Computed values

Formula & Symmetry & Theory & Shear modulus [GPa] & Young's modulus [GPa] & Poisson ratio & Density [g/cm³] & Hydrostatic bulk modulus [GPa] & Universal anisotropy index \\
\hline
YNiZnGa2 & I-4m2 & r2SCAN meta-GGA & 37.7 & 101 & 0.34 & 6.89 & 103 & 0.07 \\